RuNi (P4/mmm), (110) surface, 7.3 Å film; DFT-PBEsol; surface energy: 2.94 J/m2